Computed values

With HSE06, we obtain for the (110) face of FeRhPdZn in F4̄3m, #216 (8.4 Å film) a density of states within about 0.2 eV of the Fermi energy of 0.193 states/eV per atom and a largest single-site spin moment (m_max) of 3.704 Bohr magnetons.
With r2SCAN-L, we obtain for the (110) face of ScTaRuFe in F4̄3m, #216 (4.4 Å film) a density of states within about 0.2 eV of the Fermi energy of 1.141 states/eV per atom.
With HSE06, we obtain for the (110) face of Nb₂VMo in F4̄3m, #216 (8.9 Å film) a density of states within about 0.2 eV of the Fermi energy of 0.832 states/eV per atom.
With r²SCAN, we obtain for a (100) surface slab of Mn₂ZrGe₂ (about 8 Å thick (on the ordered crystal's own axes), with Ti for the outermost Mn) (remark: doubtful) a density of states within about 0.2 eV of the Fermi energy of 0.783 states/eV per atom, a spin polarisation of the electronic states near the Fermi level of -10.40 % and a largest single-site spin moment (m_max) of 3.128 Bohr magnetons.
Calculations on the (110) face of Fe₂CoPtB₂ in Fmm2, #42 (7.4 Å film) with HISS (remark: doubtful: the run may have ended in a false, metastable or unconverged electronic or spin state) yield a density of states within about 0.2 eV of the Fermi energy of 0.177 states/eV per atom, a spin polarisation of the electronic states near the Fermi level of 40.45 % and a largest single-site spin moment (m_max) of 3.279 Bohr magnetons.
Calculations on the (100) face of Ta₄Mo in I4/m, #87 (18.2 Å film) with OFR2 yield a density of states within about 0.2 eV of the Fermi energy of 1.012 states/eV per atom.
Calculations on the (110) face of Sc₅Ni₄Zn in P4/mmm, #123 (8.9 Å film) with r²SCAN yield a density of states within about 0.2 eV of the Fermi energy of 0.711 states/eV per atom.
With r2SCAN+SOC, we obtain for Zr3Rh2PdAl3 in P-62m a density of states within about 0.2 eV of the Fermi energy of 0.445 states/eV per atom.
Calculations on the (101̄0) face of WCo₄Al in P3̄m1, #164 (12.0 Å film) with PBEsol yield a density of states within about 0.2 eV of the Fermi energy of 1.333 states/eV per atom, a spin polarisation of the electronic states near the Fermi level of -14.94 % and a largest single-site spin moment (m_max) of 1.285 Bohr magnetons.
Calculations on a (001) surface slab of WAl (about 11 Å thick, with Ga for the outermost Al) with r²SCAN (remark: doubtful) yield a density of states within about 0.2 eV of the Fermi energy of 0.519 states/eV per atom.
Calculations on the (110) surface of La2AsTe in P4/mmm (15.6 Å film) with HSE06 (remark: doubtful) yield a density of states within about 0.2 eV of the Fermi energy of 0.344 states/eV per atom.
Calculations on the (110) face of RhNiCuGa in F4̄3m, #216 (4.1 Å film) with optB88-vdW yield a density of states within about 0.2 eV of the Fermi energy of 0.960 states/eV per atom.
Calculations on the (110) surface of Ba3Ca in P4/mmm (6.8 Å film) with PBEsol yield a density of states within about 0.2 eV of the Fermi energy of 1.501 states/eV per atom.
With r²SCAN, we obtain for the (100) face of Ti₅Si in Cmmm, #65 (5.9 Å film) a density of states within about 0.2 eV of the Fermi energy of 1.060 states/eV per atom.
Calculations on MgZr in P4/nmm, #129 with rev-vdW-DF2 yield a density of states within about 0.2 eV of the Fermi energy of 0.755 states/eV per atom and a ⟨vF⟩ of 3.417 10⁵ m/s.
With HSE06, we obtain for Mg₃Y₂Co₂ in Cmmm, #65 a density of states within about 0.2 eV of the Fermi energy of 0.409 states/eV per atom.
With r²SCAN, we obtain for the (001) face of Cu₃ZnAl₂ in Imma, #74 (12.5 Å film) a density of states within about 0.2 eV of the Fermi energy of 0.263 states/eV per atom.
Calculations on the (010) face of K₂N₂Cl in C2/m, #12 (12.6 Å film) with HSE06 yield a density of states within about 0.2 eV of the Fermi energy of 0.360 states/eV per atom.
Calculations on the (110) face of V₄W₃Cr in P4/mmm, #123 (8.5 Å film) with WC yield a density of states within about 0.2 eV of the Fermi energy of 1.013 states/eV per atom.
Calculations on the (112̄0) face of Nb₂CN in P6₃/mmc, #194 (4.7 Å film) with r2SCAN+SOC yield a density of states within about 0.2 eV of the Fermi energy of 0.509 states/eV per atom.
With BEEF-vdW, we obtain for the (010) face of SnSi₃CGe₃ in Amm2, #38 (20.6 Å film) (remark: doubtful: the cells may differ in a second way, such as a distortion that only some of them made, so their differences needn't come from the stated change) a density of states within about 0.2 eV of the Fermi energy of 0.253 states/eV per atom.
Calculations on the (110) surface of Nb5Ru in P4/mmm (9.1 Å film) with PBEsol yield a density of states within about 0.2 eV of the Fermi energy of 1.117 states/eV per atom.
Calculations on a (100) surface slab of TaCoNi₂ (about 7 Å thick, with Mn for the outermost Co) with HSE06 yield a density of states within about 0.2 eV of the Fermi energy of 0.331 states/eV per atom, a spin polarisation of the electronic states near the Fermi level of -2.76 % and a largest single-site spin moment (m_max) of 4.237 Bohr magnetons.
With PBEsol, we obtain for the (100) face of ScAg₈ in I4/mmm, #139 (8.6 Å film) (remark: doubtful) a density of states within about 0.2 eV of the Fermi energy of 0.495 states/eV per atom.
With vdW-DF3-opt2, we obtain for the (100) surface of YZn2Ga2 in I4/mmm (6.1 Å film) (remark: doubtful) a density of states within about 0.2 eV of the Fermi energy of 0.534 states/eV per atom.
With PBEsol, we obtain for the (001) face of CaCo₄In₆ in I4̄2m, #121 (14.3 Å film) a density of states within about 0.2 eV of the Fermi energy of 1.063 states/eV per atom, a spin polarisation of the electronic states near the Fermi level of -34.69 % and a largest single-site spin moment (m_max) of 0.909 Bohr magnetons.
With PBEsol, we obtain for MgV₄AlC₂ in P6̄m2, #187 a density of states within about 0.2 eV of the Fermi energy of 0.583 states/eV per atom, a Voigt–Reuss–Hill shear modulus of 107.9 GPa, a VRH-averaged elastic modulus E of 260.1 GPa, a c11 of 312.4 GPa, a c12 of 61.37 GPa and a c13 of 78.33 GPa.
With r²SCAN, we obtain for the (101̄1) face of In₂Se in P3̄m1, #164 (8.9 Å film) a density of states within about 0.2 eV of the Fermi energy of 0.350 states/eV per atom.
With PBEsol, we obtain for the (110) face of Ba₂IrO₆ in Fm3̄m, #225 (5.7 Å film) a density of states within about 0.2 eV of the Fermi energy of 0.782 states/eV per atom.
Calculations on Ag₂Sn in I4/mmm, #139 with r2SCAN+SOC yield a density of states within about 0.2 eV of the Fermi energy of 0.324 states/eV per atom.
Calculations on a (100) surface slab of LaIr₂Al₂ (about 8 Å thick (on the ordered crystal's own axes)) with HISS yield a density of states within about 0.2 eV of the Fermi energy of 0.451 states/eV per atom.
Calculations on Pd₃AuIn in Cmcm, #63 with LDA yield a density of states within about 0.2 eV of the Fermi energy of 0.454 states/eV per atom.